First-principles data

- AgRhP2O8 (space group C2/m), v_P (q = 0), 36-atom supercell, referenced to the pure elements: r²SCAN-L (remark: doubtful: it includes the strain energy of another functional's geometry) defect formation enthalpy ΔH_f 8.70 eV